[AM05] GaTiZnZr (F222): density of states within about 0.4 eV of the Fermi level = 0.754 states/eV per atom
[HISS] BaCaMnTe3 (Cmcm) (remark: not the ground state): computed widest gap near the Fermi level = 2.439 eV, computed gap between filled and empty levels = 2.439 eV, largest spin moment on one atom = 4.614 μB